Task: estimate the HSE06 result for B on C's site next to vanadium (V, which isn't a vacancy) on Si's site in 4H-SiC in P63mc (4H polytype, charge -1, spin 1/2, on the quasi-cubic site of C and the quasi-cubic site of Si, about Cs symmetry, nucleus: Si with 4 C at 1.86 to 1.90 Å, 3.0 Å from the atom with the most spin, mean of 2 alike) (remark: a mean over unlike nuclei or directions; sensitive to the k-mesh; the isotropic part lacks core polarization).
Answer: ²⁹Si Fermi contact term -27.5 MHz and silicon-29 dipolar hyperfine coupling constant (A∥ − A_iso)/2 -1.19 MHz

Q: What does HSE06 give for the Sb–Te complex (Sb_Si–Te_Si) in Si (charge 0, spin 1/2, about C3v symmetry, nucleus: Si with 4 Si at 2.35 to 2.36 Å, 5.72 Å from the atom with the most spin, mean of 6 alike) (remark: the cell is far too small for this state; the isotropic part lacks core polarization)?
A: The ²⁹Si Fermi contact term is -21.5 MHz and the silicon-29 dipolar hyperfine coupling constant (A∥ − A_iso)/2 is -0.32 MHz.

Q: What does HSE06 give for Ge on Si's site next to Hf on Si's site in beta-Si3N4 in P63/m (charge -1, spin 1/2, about C1 symmetry, nucleus: Si with 4 N at 1.68 to 1.78 Å, 2.89 Å from the atom with the most spin, the lower in isotropic coupling's size of 2 such) (remark: this charge is never the stable one; the isotropic part lacks core polarization)?
A: The ²⁹Si Fermi contact term is 1.47 MHz and the silicon-29 dipolar hyperfine coupling constant (A∥ − A_iso)/2 is -6.47 MHz.

Q: What does HSE06 give for Mn substituting for Si in sinoite (Si2N2O) (charge +1, spin 1, about C1 symmetry, nucleus: Si with 1 O at 1.61 Å and 3 N at 1.71 to 1.76 Å, 3.0 Å from the atom with the most spin, mean of 2 alike) (remark: the isotropic part lacks core polarization)?
A: The ²⁹Si Fermi contact term is -7.09 MHz and the silicon-29 dipolar hyperfine coupling constant (A∥ − A_iso)/2 is -1.05 MHz.